Mn12Ge2SnSi (space group Fm-3)
functional: r2SCAN
remark: doubtful: the cells may be in different spin or electronic states, so their differences needn't come from the stated change
ΔH_mix relative to Mn6GeSi (Pm-3) and Mn6GeSn (Pm-3): -51.56 meV atom⁻¹

Au5InGe (space group P4/mmm), silicon dopant on an indium site, on 1 of 4 sublattice sites
functional: r2SCAN+SOC
remark: doubtful: it includes the strain energy of another functional's geometry
ΔE_sub: 1.19 eV

Hf3Mo2Pd (space group Cmmm)
functional: r2SCAN
enthalpy of formation: -0.28 eV atom⁻¹

ZrCuSn (space group P63mc)
functional: SOGGA
theoretical band-gap energy: 0.00 eV

(11-20)-oriented RuCu2Al6 surface (space group P-3m1), 8.1 Å thick
functional: r2SCAN+SOC
density of states within about 0.2 eV of the Fermi energy: 0.439 states/eV per atom

VCl3 (space group P-31m)
functional: r2SCAN+D3(BJ)
net magnetization: 0.50 μB/atom

La3IrNi2Sn3 (space group P-62m)
functional: MACE-MPA-0 (machine-learned potential)
lowest zone-center optical phonon frequency (negative if imaginary): 71.07 cm⁻¹

CaS2O6, scandium dopant on a calcium site in a sheet, on 1 of 4 sublattice sites
functional: PBEsol
net spin magnetisation per cell: 1 μB
maximum site-projected spin moment: 0.592 μB